- Zr5S2 (space group C2/c), (001) surface, 6.4 Å film: r2SCAN+SOC workfunction 3.5 eV
- La2PtPd2 (space group Immm), (100) surface, 12.4 Å film: vdW-DF3-opt2 workfunction 3.5 eV
- trigonal V3Mo2Cr4 (10-10) surface (space group P-3m1, trigonal), slab thickness = 7.2 Å: HSE06 workfunction 4.1 eV
- V3W2Mo3 (space group Immm), (010) surface, 8.7 Å film: HSE06 workfunction 4.7 eV